We ran r2SCAN with hybrid band edges on a-Hf0.8Ta0.2O1.28N0.55/4H-SiC (remark: a learned potential made the glass; this method failed a lab check: barrier for electrons) and found that its conduction band offset (CBO, Hf0.8Ta0.2O1.28N0.55 minus 4H-SiC) is -0.095 eV.
When AuSb/a-ZrO2 is calculated with r2SCAN meta-GGA (remark: a learned potential made the glass; this method failed a lab check: effective work function on HfO₂), the effective work function is 4.682 eV.
When β-Ga2O3/β-Al0.25Ga1.75O3 on β-Ga2O3(−201) is calculated with a dielectric-dependent hybrid + SOC, the conduction band offset (β-Al0.25Ga1.75O3 relative to β-Ga2O3) is 0.151 eV, the theoretical energy gap of β-Ga2O3 is 5.050 eV and the theoretical energy gap of β-Al0.25Ga1.75O3 is 5.247 eV.
When a Pd(100) contact on InGaAs2(001) [zincblende (100)] is calculated with r2SCAN+rVV10 with HSE06 band edges (remark: this method failed a lab check: a barrier's change between two metals on one substrate), the n-SBH is 0.19 eV and the p-SBH is 0.37 eV.
We ran r2SCAN with HSE06 band edges on the GaN(000-1)/Hf2Pd interface (remark: this method failed its lab check) and found that its n-SBH is 0.62 eV and its p-SBH is 2.53 eV.
When the AlF3(10-14)/ZnSnAs2(110) heterointerface is calculated with r2SCAN+rVV10 with HSE06 band edges, the valence band offset (AlF3 relative to ZnSnAs2) is -7.22 eV and the conduction band offset (AlF3 relative to ZnSnAs2) is 2.88 eV.
When the Ba4Sb2O(101)/Si2N2O(110) heterointerface is calculated with r2SCAN+rVV10 with HSE06 band edges, the valence band offset (Ba4Sb2O relative to Si2N2O) is 2.82 eV and the conduction band offset (Ba4Sb2O relative to Si2N2O) is -2.87 eV.
We ran r2SCAN+rVV10 with HSE06 band edges on I-42d CdSnP2(110) on R-3m RbNdSe2(10-11) (remark: 4f levels left out) and found that its valence band offset (CdSnP2 relative to RbNdSe2) is 0.89 eV and its conduction band offset (CdSnP2 relative to RbNdSe2) is -0.42 eV.